Simulation summary

formula  symmetry  system  functional  remark  result
ZnCoSe2  P-4m2  -  r2SCAN+rVV10  -  V/N 21.6 Å^3/atom
tetragonal HfTiAg  P4/mmm, tetragonal  -  PBEsol  -  mean density of states in a window of roughly ±0.2 eV centred on EF 0.512 states/eV per atom; energy difference ΔE with respect to the I4mm phase 3.41 meV atom⁻¹
tetragonal Zr4CN  I-4m2, tetragonal  -  PBEsol  -  mean density of states in a window of roughly ±0.2 eV centred on EF 0.566 states/eV per atom
GaB4AsSb4  Cm  -1.2% biaxial strain in the (001) plane  r2SCAN  -  a 12.32 Å; b 3.714 Å; length of lattice vector c 9.292 Å; calculated density 6.006 g cm⁻³; ⟨dNN⟩ 2.234 Å; minimum distance from As to its nearest neighbors 2.097 Å
rhombohedral ordered GeS0.5Te0.5  R3m, rhombohedral  -1.5% biaxial strain in the (0001) plane  optB88-vdW  without LO-TO splitting  highest phonon wavenumber at q = 0 (without LO–TO splitting) 231 cm^-1
monoclinic magnesium pyroarsenate  C2/m, monoclinic  on the lattice of Mg2Ta2O7  SOGGA  -  lowest photon energy hν with α ≥ 10 μm⁻¹ 3.908 eV; power reflection coefficient at 589 nm 10.13 %; optical constant n at 589 nm 1.934; extinction coefficient at 589 nm 0.000; optical constant n at 193 nm 1.821; extinction coefficient at 193 nm 0.451
monoclinic Na2AlNiO4  P2/m, monoclinic  -  MGGAC  not the ground state  highest spin magnetic moment among all atomic sites 0.943 Bohr magnetons
tetragonal Mo2CrPtN  P4/mmm, tetragonal  -  PBEsol  -  a 4.044 Å; length of lattice vector c 3.848 Å; calculated density 11.95 g cm⁻³; ⟨dNN⟩ 2.137 Å
trigonal ordered In0.5Ga0.5As  P3m1, trigonal  on the lattice of InGaSb2  LDA  without LO-TO splitting  highest phonon wavenumber at q = 0 (without LO–TO splitting) 188 cm^-1
cubic KHgCl3  Pm-3m, cubic  -  LDA  -  Poisson's ratio (Hill) 0.378; longitudinal sound velocity vl (polycrystalline) 3.570 km s⁻¹; transverse sound velocity vt of the polycrystalline aggregate 1.582 km s⁻¹; ΘD (elastic) 176.1 K
SnMo2S8  C2/m  -  r2SCAN+rVV10  -  calculated density 3.966 g cm⁻³; ⟨dNN⟩ 2.265 Å; a 10.36 Å; b 7.218 Å; length of lattice vector c 6.577 Å; cell angle beta (conventional cell) 105.0 °
tetragonal Ag2FeCuP2O8  P-4, tetragonal  -1.5% uniaxial strain along [001]  HSE06  doubtful: it relaxed to a cell whose proportions differ from the given one's by over 8%  net magnetization 0.36 Bohr magnetons per atom
InB3P3As  Cm  -  HSE06  -  calculated energy band gap 0.50 eV
rhombohedral CaPd4O8  R-3m, rhombohedral  -3% biaxial strain in the (0001) plane  PBEsol  -  ΔE vs. the undeformed cell 17.79 meV atom⁻¹; average in-plane stress (tensile positive) -6.896 GPa
YCr3Ni2  P6/mmm  -  PET-OMat-S (machine-learned potential)  -  elastic stiffness c44 61.93 GPa; Poisson's ratio (Hill) 0.292; longitudinal sound velocity vl (polycrystalline) 4.936 km s⁻¹; transverse sound velocity vt of the polycrystalline aggregate 2.676 km s⁻¹; ΘD (elastic) 365.5 K
rhombohedral ScSiO  R-3m, rhombohedral  -  SevenNet-0 (machine-learned potential)  without LO-TO splitting  highest phonon wavenumber at q = 0 (without LO–TO splitting) 460 cm^-1